Calculated properties

## CsCu₂TaTe₂S₂ in #40
r2SCAN+rVV10 results
formation enthalpy: -0.79 eV atom⁻¹

## Na2S2O7 in C2/c
r²SCAN results
net magnetization: 0.00 μ_B/atom

## Cd₂₃PtSe₂₄(101̄) surface in #2
r²SCAN results
valence band maximum below the vacuum level: 5.64 eV

## Cs2AuH2 in Cmce, (510) surface
r2SCAN+rVV10 results
γ_surf: 0.18 J/m2